According to HSE, monoclinic As₃O₈Tl (C2/c, no. 15) has a theoretical band gap of 5.09 eV.